Computed values

*RuCl₄ → *RuCl₃ + *Cl on Ru(0001) predosed with chlorine to 5.9 atoms nm⁻², 1.02 nm² of surface per periodic cell by rev-vdW-DF2 (remark: this method missed its lab check on clean surfaces' barriers; the barrier may be too high, as the path starts above the reactants' lowest state; any barrier to entering the layer is left out; only an estimate, as no saddle converged) -> TS energy vs. gas-phase reactant -2.42 eV